DFT results

[r2SCAN and r2SCAN+rVV10] cadmium(II) sulfide [P63mc] (remark: signs depend on the cell's orientation): Pockels coefficient (r33) = -3.39 pm/V, Pockels coefficient (r13) = 1.74 pm/V, Pockels coefficient (r51) = 1.72 pm/V
[r²SCAN] Ga2GeSe [I-42d] (remark: signs depend on the cell's orientation): Pockels coefficient (r63) = 4.51 pm/V, Pockels coefficient (r41) = 3.99 pm/V
[r²SCAN] zinc tantalate [Imm2] (remark: signs depend on the cell's orientation): Pockels coefficient (r33) = 13.9 pm/V, Pockels coefficient (r42) = -13.9 pm/V, Pockels coefficient (r51) = 3.80 pm/V, Pockels coefficient (r23) = -0.14 pm/V, Pockels coefficient (r13) = 0.03 pm/V
[r2SCAN and r2SCAN+rVV10] BaAu2GeSe2S2 [C2] (remark: signs depend on the cell's orientation): Pockels coefficient (r12) = 1.34 pm/V, Pockels coefficient (r41) = -0.23 pm/V
[r²SCAN] bismuth magnesium titanate [P1] (remark: signs depend on the cell's orientation): Pockels coefficient (r32) = -3.44 pm/V, Pockels coefficient (r21) = 2.69 pm/V, Pockels coefficient (r52) = 2.40 pm/V, Pockels coefficient (r43) = -2.21 pm/V, Pockels coefficient (r53) = 1.80 pm/V, Pockels coefficient (r41) = 1.57 pm/V
[r²SCAN] ordered Sr0.5Ca0.5SnO3 [Pmn21] (remark: signs depend on the cell's orientation): Pockels coefficient (r33) = -0.55 pm/V, Pockels coefficient (r51) = 0.43 pm/V, Pockels coefficient (r23) = 0.20 pm/V, Pockels coefficient (r42) = 0.14 pm/V, Pockels coefficient (r13) = 0.13 pm/V
[r²SCAN] SiO2 [C2221] (remark: signs depend on the cell's orientation): Pockels coefficient (r41) = -0.21 pm/V, Pockels coefficient (r63) = -0.18 pm/V, Pockels coefficient (r52) = -0.16 pm/V
[r2SCAN and r2SCAN+rVV10] ZnGaAlTe3Se [P1] (remark: signs depend on the cell's orientation): Pockels coefficient (r63) = 3.92 pm/V, Pockels coefficient (r41) = 3.79 pm/V, Pockels coefficient (r52) = 3.74 pm/V, Pockels coefficient (r23) = 1.03 pm/V, Pockels coefficient (r42) = 0.66 pm/V, Pockels coefficient (r43) = 0.58 pm/V
[r²SCAN] Y2CrO6 [I-42m] (remark: signs depend on the cell's orientation): Pockels coefficient (r63) = 1.90 pm/V, Pockels coefficient (r41) = 1.58 pm/V
[r²SCAN] Hf2(PO4)2(SO4) [Cc] (remark: signs depend on the cell's orientation): Pockels coefficient (r11) = 0.91 pm/V, Pockels coefficient (r62) = 0.36 pm/V, Pockels coefficient (r23) = -0.35 pm/V, Pockels coefficient (r51) = 0.31 pm/V, Pockels coefficient (r53) = 0.23 pm/V, Pockels coefficient (r13) = 0.20 pm/V
[r2SCAN and r2SCAN+rVV10] Ag2CuVTe4 [P-42m] (remark: signs depend on the cell's orientation): Pockels coefficient (r41) = 0.38 pm/V, Pockels coefficient (r63) = -0.28 pm/V
[r2SCAN and r2SCAN+rVV10] ZnInGaSe4 [I-4] (remark: signs depend on the cell's orientation): Pockels coefficient (r63) = -4.02 pm/V, Pockels coefficient (r41) = -3.26 pm/V, Pockels coefficient (r51) = 0.55 pm/V, Pockels coefficient (r13) = 0.41 pm/V
[r2SCAN and r2SCAN+rVV10] CsSmSiS4 [P212121] (remark: signs depend on the cell's orientation): Pockels coefficient (r52) = 0.67 pm/V, Pockels coefficient (r41) = 0.30 pm/V, Pockels coefficient (r63) = 0.27 pm/V
[r2SCAN and r2SCAN+rVV10] Ag4HfTe4 [I-42m] (remark: signs depend on the cell's orientation): Pockels coefficient (r41) = 0.40 pm/V, Pockels coefficient (r63) = -0.06 pm/V
[r²SCAN] Sr2TaN3 [Cmc21] (remark: signs depend on the cell's orientation): Pockels coefficient (r33) = 3.05 pm/V, Pockels coefficient (r23) = -1.61 pm/V, Pockels coefficient (r42) = -1.52 pm/V, Pockels coefficient (r13) = -1.05 pm/V, Pockels coefficient (r51) = -0.61 pm/V
[r2SCAN and r2SCAN+rVV10] ZnGa2TeSe3 [P1] (remark: signs depend on the cell's orientation): Pockels coefficient (r41) = 3.74 pm/V, Pockels coefficient (r63) = 3.68 pm/V, Pockels coefficient (r52) = 3.66 pm/V, Pockels coefficient (r23) = 1.04 pm/V, Pockels coefficient (r11) = 0.95 pm/V, Pockels coefficient (r53) = 0.84 pm/V